First-principles data

MACE-MPA-0+D3(BJ) (machine-learned potential) predicts that Hg$_3$BeSeTe$_3$ (No. 38) has a volume of 30.1 Å³/atom.
SevenNet-l3i5 (machine-learned potential) gives Bi$_3$SbO$_2$S$_4$ (No. 8) (at 6 GPa) a volume of 20.0 Å³/atom.
SevenNet-0 (machine-learned potential) gives Mn$_3$BeTe$_4$ (No. 115) (remark: not the ground state) a volume of 29.8 Å³/atom.
PBEsol predicts that SnPdNiSr (No. 187) has a volume of 22.3 Å³/atom.
r²SCAN+D3(BJ)-ATM gives tantalum monoarsenide (No. 109) (-1% uniaxial strain along [100]) a volume of 17.2 Å³/atom.
r2SCAN predicts that NiCoSi$_4$ (No. 59) (-3% biaxial strain in the (100) plane) has a volume of 12.1 Å³/atom.
r2SCAN predicts that Au$_8$Li$_3$ (No. 12) has a volume of 16.5 Å³/atom.
WC predicts that Ag$_5$FI$_4$ (No. 139) has a volume of 25.8 Å³/atom.
SevenNet-0 (machine-learned potential) gives NbBiBa$_2$O$_6$ (No. 2) a volume of 16.3 Å³/atom.
r2SCAN gives ZrHfSr$_2$F$_{12}$ (No. 21) a volume of 13.6 Å³/atom.
LDA gives NiCo$_2$Mn (No. 123) (remark: not the ground state; doubtful) a volume of 9.8 Å³/atom.
MACE-MPA-0 (machine-learned potential) predicts that BiGa$_2$Sr$_2$ (No. 65) has a volume of 30.1 Å³/atom.